Simulation summary

At the DFT-r2SCAN level, Ta₄Ti₂N₃ in C2/m (remark: doubtful: it includes the strain energy of another functional's geometry) shows a ΔEf of -1.21 eV per atom.
According to SevenNet-l3i5 (machine-learned potential), SnGe₃Te₄ in Pm has a ΔEf of -0.14 eV per atom.
At the DFT-PBEsol level, Nb6CN2 in P312 shows a ΔEf of -0.94 eV per atom.
According to DFT-r2SCAN, LiGe₂C₄ in Amm2 (remark: doubtful: it includes the strain energy of another functional's geometry) has a ΔEf of 0.59 eV per atom.